Simulation summary

crystal & system & theory & remark & result \\
\hline
In-Zn-O in the amorphous phase (In:Zn at. ratio 1:5) & In atom (bonded to 5 O at 2.06 to 2.54 Å), quenched, defect-free, sample ID 2 & LAK on r²SCAN geometries & such values missed their lab check, which had only other elements; a learned potential made the glass & ¹¹⁵In quadrupolar coupling constant C_Q 116 MHz \\
In-Zn-O in the amorphous phase (In:Zn at. ratio 1:3) & In atom (bonded to 6 O; 3.18 Å from the defect) at an O vacancy holding one H (charge -1; as H on metal; the missing O was bonded to 1 In and 3 Zn; nearest metals Zn at 1.5 Å, Zn at 1.7 Å, Zn at 1.8 Å, Zn at 2.6 Å and Zn at 2.9 Å) & HSE06 on r²SCAN geometries & such values missed their lab check, which had only other elements; a learned potential made the glass; metals trap two of the electrons, and in HSE06 such forms are almost never as stable as charge +1 & ¹¹⁵In quadrupolar coupling constant C_Q -127 MHz \\
In-Zn-O in the amorphous phase (In:Zn at. ratio 2:1) & In atom (bonded to 5 O; to 6 O without the defect; 2.85 Å from the defect) at an O vacancy (charge +2; the missing O was bonded to 3 In and 1 Zn; nearest metals Zn at 1.9 Å, In at 2.1 Å, In at 2.4 Å, In at 2.9 Å and In at 3.3 Å) & HSE06 on r²SCAN geometries & such values missed their lab check, which had only other elements; a learned potential made the glass; includes a lasting rearrangement of the glass & ¹¹⁵In quadrupolar coupling constant C_Q 198 MHz \\
amorphous 5:1:6 indium-gallium-zinc oxide & In atom (bonded to 5 O; 3.10 Å from the defect) at interstitial H (charge -1; as a hydroxyl; nearest metals In at 2.6 Å, Zn at 2.6 Å, In at 2.7 Å, Zn at 2.7 Å and In at 2.8 Å) & LAK on r²SCAN geometries & such values missed their lab check, which had only other elements; a learned potential made the glass; the structure isn't a minimum in HSE06; it may ionize in a larger cell; metals trap two of the electrons, and in HSE06 such forms are almost never as stable as charge +1 & ¹¹⁵In quadrupolar coupling constant C_Q 172 MHz \\
low-density a-InGaZnO4 model with ρ = 5.24 g·cm⁻³ & In atom (bonded to 6 O at 2.06 to 2.40 Å), quenched, defect-free, sample ID 3 & LAK on r²SCAN geometries & such values missed their lab check, which had only other elements; a learned potential made the glass & ¹¹⁵In quadrupolar coupling constant C_Q -129 MHz \\
amorphous 10:1:1 indium-gallium-zinc oxide & In atom (bonded to 5 O at 2.04 to 2.25 Å), quenched, defect-free, sample ID 4 & r²SCAN with semicore states & such values missed their lab check, which had only other elements; a learned potential made the glass & ¹¹⁵In quadrupolar coupling constant C_Q 426 MHz \\
amorphous 2:1:1 indium-gallium-zinc oxide & In atom (bonded to 6 O; 3.14 Å from the defect) at interstitial H (charge -1; as a hydroxyl; nearest metals Ga at 2.4 Å, In at 2.7 Å, In at 2.9 Å, Zn at 2.9 Å and In at 3.1 Å) & LAK on r²SCAN geometries & such values missed their lab check, which had only other elements; a learned potential made the glass; the structure isn't a minimum in HSE06; it may ionize in a larger cell; metals trap two of the electrons, and in HSE06 such forms are almost never as stable as charge +1; includes a lasting rearrangement of the glass & ¹¹⁵In quadrupolar coupling constant C_Q 226 MHz \\
amorphous 4:2:3 indium-gallium-zinc oxide & In atom (bonded to 6 O at 2.11 to 2.34 Å), quenched, defect-free, sample ID 3 & LAK on r²SCAN geometries & such values missed their lab check, which had only other elements; a learned potential made the glass & ¹¹⁵In quadrupolar coupling constant C_Q -226 MHz \\
amorphous 3:1:1 indium-gallium-zinc oxide & In atom (bonded to 4 O and 1 H; to 5 O without the defect; 1.77 Å from the defect) at an O vacancy holding one H (charge -1; as H on metal; the missing O was bonded to 3 In; nearest metals In at 1.8 Å, In at 1.9 Å, In at 2.1 Å, Ga at 3.5 Å and In at 3.7 Å) & LAK on r²SCAN geometries & such values missed their lab check, which had only other elements; a learned potential made the glass; it may ionize in a larger cell; metals trap two of the electrons, and in HSE06 such forms are almost never as stable as charge +1 & ¹¹⁵In quadrupolar coupling constant C_Q 79 MHz \\
amorphous 3:1:2 indium-gallium-zinc oxide & In atom (bonded to 5 O; to 6 O without the defect; 2.35 Å from the defect) at an O vacancy (charge 0; the missing O was bonded to 2 In and 1 Ga; nearest metals In at 1.7 Å, In at 2.3 Å, Ga at 2.4 Å, Ga at 3.1 Å and Zn at 3.5 Å) & LAK on r²SCAN geometries & such values missed their lab check, which had only other elements; a learned potential made the glass; it may ionize in a larger cell & ¹¹⁵In quadrupolar coupling constant C_Q -266 MHz \\
amorphous 2:3:1 indium-gallium-zinc oxide & In atom (with a share of the trapped electrons; neighbours O at 2.14, 2.16, 2.17 and 2.28 Å; nearest metal In at 2.95 Å; 1.53 Å from the defect) at an O vacancy holding one H (charge -1; as H on metal; the missing O was bonded to 2 In, 1 Ga and 1 Zn; nearest metals In at 1.5 Å, In at 1.8 Å, In at 2.6 Å, In at 2.8 Å and Ga at 3.4 Å) & LAK on r²SCAN geometries & such values missed their lab check, which had only other elements; a learned potential made the glass; metals trap two of the electrons, and in HSE06 such forms are almost never as stable as charge +1 & ¹¹⁵In quadrupolar coupling constant C_Q -91 MHz; asymmetry ηQ of the quadrupole coupling tensor 0.84 \\
non-crystalline In2O3 & In atom (bonded to 6 O; to 5 O without the defect; 3.98 Å from the defect) at an O vacancy holding one H (charge -1; as H on metal; the missing O was bonded to 3 In; nearest metals In at 2.1 Å, In at 2.4 Å, In at 2.5 Å, In at 3.2 Å and In at 3.6 Å) & DFT (r2SCAN) & such values missed their lab check, which had only other elements; a learned potential made the glass; it may ionize in a larger cell; metals trap two of the electrons, and in HSE06 such forms are almost never as stable as charge +1; includes a lasting rearrangement of the glass & ¹¹⁵In quadrupolar coupling constant C_Q -298 MHz; asymmetry ηQ of the quadrupole coupling tensor 0.66 \\